Within r²SCAN, the Ba$_\text{Hf}$-F$_\text{O}$ complex in monoclinic hafnium(IV) oxide (P2$_{1}$/c, no. 14) (charge -3, on the O site with 3 Hf at 2.04 to 2.14 Å, atom: Hf with 1 F at 2.04 Å and 6 O at 2.11 to 2.32 Å, 2.0 Å from the defect) is found to have a Hf Bader charge q (ground state) of 2.14 e and a Bader charge difference Δq of Hf (defective minus pristine crystal) of -0.51 e.